Simulation summary

compound; space group; case; method; remark; result
Mg3Ge2; P43212; Ga substituting for Ge, 1 in 16; PBEsol; -; "lattice constant a 5.317 Å; lattice constant c 13.87 Å; mean distance from the doped site to its 10 nearest neighbours 2.904 Å; change in volume per atom -0.027 %"
Pd3Sc2Y(110); No. 123; 7.1 Å film; r2SCAN; -; density of states within about 0.2 eV of the Fermi level 0.648 states/eV per atom
ordered Zr0.75Ti0.25S2; -; neutral V_Zr center in a sheet, 36-atom cell; PBEsol; -; ionization potential 6.33 eV
tantalum disilicide; No. 153; Ir_Ta center, 1 in 9; r2SCAN; -; substitution energy 1.42 eV
La2IrAg; R-3m; -; PBEsol; -; calculated band gap 0.00 eV
AgCl6CoRb2(10-10); No. 164; 5.9 Å film; PBEsol; -; surface energy 0.11 J/m²
CoGa6La; No. 123; Al_Ga center (next to 2 Co and 3 Ga), 1 in 24; LDA; doubtful: it includes the strain energy of another functional's geometry; substitution energy -0.19 eV
orthorhombic SnTi3(110); -; 15.0 Å film; PBEsol; -; density of states within about 0.2 eV of the Fermi level 1.269 states/eV per atom